Simulation summary

DFT-PBEsol run on LaPdPt3Al3 [P2/m] finished: E_form = -1.0 eV per atom
DFT-PBEsol run on Al3NPAs [P1], Si substituting for P (site 2 of 2), 1 in 8 (remark: doubtful: it includes the strain energy of another functional's geometry) finished: substitution energy = 2.1 eV